With r2SCAN meta-GGA, we obtain for the (10-10) surface of sodium barium palladium hydride (NaBaPdH3) (No. 194) (outermost layer half a plane of Na, subsurface 2 H) a γ_surf of 0.46 J m-2.

With r2SCAN meta-GGA, we obtain for the (14-50) surface of yttrium scandium oxide (Y3ScO6) (No. 148) (outermost layer O, subsurface Y3O5) a γ_surf of 1.64 J m-2.